r2SCAN+rVV10 predicts that C₂₂H₂₂N₄ (space group P1̄, No. 2) has a hole eff. mass (18° from bc-plane normal) of 4.6 m0, an effective mass of holes at 20° to the ab-plane normal of 9.5 m0 and an effective hole mass along a direction 17 degrees from the crystallographic b axis of 39 m0.